DFT (PBEsol) run on BaLaMn2S5 (P4/mmm), -1.5% biaxial strain in the (001) plane finished: lattice constant a = 4.608 Å, lattice constant c = 8.899 Å, density = 4.802 g/cm³, mean distance to the nearest neighbour = 2.491 Å, shortest distance from S to its first shell of neighbours = 2.306 Å, longest distance from S to its first shell of neighbours = 2.329 Å